Calculated properties

r2SCAN meta-GGA predicts that Na5CmO4 (Immm) has an n-type DOS effective mass of 0.38 m0, an effective density of states at the conduction band edge at 300 K of 5.9e+18 cm⁻³, an energy distance to the next-lowest conduction band with the same spin orientation of 1.90 eV, an effective mass of a hole (m*h) of 5.7 m0, a density of states effective mass of holes of 12 m0 and an effective density of states for holes at T = 300 K of 1.1e+21 cm⁻³.
r2SCAN+rVV10 gives LiTlHgTe2 (C2/m) an n-type DOS effective mass of 0.55 m0, an effective density of states at the conduction band edge at 300 K of 1e+19 cm⁻³, an energy distance from the lowest conduction band to the next of 0.24 eV, an effective mass of a hole (m*h) of 0.53 m0, a density of states effective mass of holes of 1.8 m0 and an effective density of states for holes at T = 300 K of 6.1e+19 cm⁻³.
r2SCAN+U predicts that InGaCr2O6 (R3) has an n-type DOS effective mass of 2.9 m0, an effective density of states at the conduction band edge at 300 K of 1.2e+20 cm⁻³, an energy distance to the next-lowest conduction band with the same spin orientation of 0.32 eV, a separation between the spin-up and spin-down conduction band minima of 0.22 eV, an effective mass of a hole (m*h) of 4.2 m0 and a density of states effective mass of holes of 6.5 m0.
r2SCAN meta-GGA predicts that alpha-ZnP2O6 (C2/c) has an n-type DOS effective mass of 0.47 m0, an effective density of states at the conduction band edge at 300 K of 8.2e+18 cm⁻³, an energy distance from the lowest conduction band to the next of 1.82 eV, an effective mass of a hole (m*h) of 4.7 m0, a density of states effective mass of holes of 7.7 m0 and an effective density of states for holes at T = 300 K of 5.4e+20 cm⁻³.
r2SCAN meta-GGA predicts that Ti2O(PO4)2 (P-1) has an n-type DOS effective mass of 13 m0, an effective density of states at the conduction band edge at 300 K of 1.2e+21 cm⁻³, an energy distance from the lowest conduction band to the next of 0.00 eV, an effective mass of a hole (m*h) of 11 m0, a density of states effective mass of holes of 11 m0 and an effective density of states for holes at T = 300 K of 8.7e+20 cm⁻³.
r2SCAN+rVV10 gives KPd2Se3 (R-3m) an n-type DOS effective mass of 0.67 m0, an effective density of states at the conduction band edge at 300 K of 1.4e+19 cm⁻³, an energy distance from the lowest conduction band to the next of 0.32 eV, an effective mass of a hole (m*h) of 1.8 m0, a density of states effective mass of holes of 6.9 m0 and an effective density of states for holes at T = 300 K of 4.6e+20 cm⁻³.
r2SCAN+U predicts that Ti3O5 (trititanium pentoxide) (Cmc21) has an n-type DOS effective mass of 4.6 m0, an effective density of states at the conduction band edge at 300 K of 2.5e+20 cm⁻³, an energy distance to the next-lowest conduction band with the same spin orientation of 0.00 eV, an effective mass of a hole (m*h) of 5.6 m0, a density of states effective mass of holes of 6.0 m0 and an effective density of states for holes at T = 300 K of 3.7e+20 cm⁻³.
r2SCAN meta-GGA predicts that ErScS3 (Pnma) has an n-type DOS effective mass of 2.0 m0, an effective density of states at the conduction band edge at 300 K of 7.1e+19 cm⁻³, an energy distance from the lowest conduction band to the next of 0.00 eV, an effective mass of a hole (m*h) of 0.64 m0, a density of states effective mass of holes of 0.87 m0 and an effective density of states for holes at T = 300 K of 2.1e+19 cm⁻³.
r2SCAN+rVV10 gives Ba3YInS6 (R-3c) an n-type DOS effective mass of 0.71 m0, an effective density of states at the conduction band edge at 300 K of 1.5e+19 cm⁻³, an energy distance from the lowest conduction band to the next of 0.19 eV, an effective mass of a hole (m*h) of 1.7 m0, a density of states effective mass of holes of 4.5 m0 and an effective density of states for holes at T = 300 K of 2.4e+20 cm⁻³.
r2SCAN+U gives BiMnGaO5 (Pbam) an n-type DOS effective mass of 1.8 m0, an effective density of states at the conduction band edge at 300 K of 6.2e+19 cm⁻³, an energy distance to the next-lowest conduction band with the same spin orientation of 0.09 eV, an effective mass of a hole (m*h) of 2.8 m0, a density of states effective mass of holes of 4.2 m0 and an effective density of states for holes at T = 300 K of 2.2e+20 cm⁻³.
r2SCAN+rVV10 predicts that CsRbSiSeS2 (C2/m) has an n-type DOS effective mass of 1.4 m0, an effective density of states at the conduction band edge at 300 K of 4.2e+19 cm⁻³, an energy distance from the lowest conduction band to the next of 0.57 eV, an effective mass of a hole (m*h) of 3.5 m0, a density of states effective mass of holes of 3.3 m0 and an effective density of states for holes at T = 300 K of 1.5e+20 cm⁻³.
r2SCAN+rVV10 gives C2H3K2O5P (P21/c) an n-type DOS effective mass of 14 m0, an effective density of states at the conduction band edge at 300 K of 1.3e+21 cm⁻³, an energy distance from the lowest conduction band to the next of 0.00 eV, an effective mass of a hole (m*h) of 46 m0, a density of states effective mass of holes of 18 m0 and an effective density of states for holes at T = 300 K of 1.8e+21 cm⁻³.
r2SCAN meta-GGA gives Fr2KEuF6 (Fm-3m) an n-type DOS effective mass of 18 m0, an effective density of states at the conduction band edge at 300 K of 2e+21 cm⁻³, an energy distance to the next-lowest conduction band with the same spin orientation of 3.98 eV, a separation between the spin-up and spin-down conduction band minima of 3.73 eV, a density of states effective mass of holes of 34 m0 and an effective density of states for holes at T = 300 K of 4.9e+21 cm⁻³.
r2SCAN+U+rVV10 gives Rb2MgMnCl6 (R-3m) an n-type DOS effective mass of 8.7 m0, an effective density of states at the conduction band edge at 300 K of 6.5e+20 cm⁻³, an energy distance to the next-lowest conduction band with the same spin orientation of 0.00 eV, an effective mass of a hole (m*h) of 3.7 m0, a density of states effective mass of holes of 5.3 m0 and an effective density of states for holes at T = 300 K of 3.1e+20 cm⁻³.
r2SCAN+U gives Fe3OF7 (Cc) an n-type DOS effective mass of 28 m0, an effective density of states at the conduction band edge at 300 K of 3.6e+21 cm⁻³, an energy distance to the next-lowest conduction band with the same spin orientation of 0.05 eV, an effective mass of a hole (m*h) of 8.4 m0, a density of states effective mass of holes of 7.3 m0 and an effective density of states for holes at T = 300 K of 4.9e+20 cm⁻³.
r2SCAN+rVV10 predicts that Cs3Mg2Cl7 (I4/mmm) has an n-type DOS effective mass of 0.45 m0, an effective density of states at the conduction band edge at 300 K of 7.7e+18 cm⁻³, an energy distance from the lowest conduction band to the next of 0.64 eV, an effective mass of a hole (m*h) of 5.3 m0, a density of states effective mass of holes of 15 m0 and an effective density of states for holes at T = 300 K of 1.4e+21 cm⁻³.